Simulation summary

Crystal; Symmetry; Theory; Theoretical electronic band gap [eV]
SrY2Se4 (strontium yttrium selenide); C2/m, monoclinic; DD-RSH-CAM with spin-orbit coupling; 2.93